With PBEsol ΔSCF on r²SCAN+rVV10 geometries, we obtain for a surface In atom (bonded to 5 O, and to Cl of the adsorbate; 1.3 Å below the adsorbate-free surface's top heavy atom) beside intact adsorbed MoO2Cl2 on bare bixbyite In2O3(111) (coverage 0.56 per nm²) (remark: its lab check passed, but had no case like this; its calibration, in a metal, may not carry over; at best metastable, as a reacted form is lower) an In 3d5/2 BE (vs. E_vac of the adsorbate-free surface, one-point calibration to experiment) of 449.78 eV.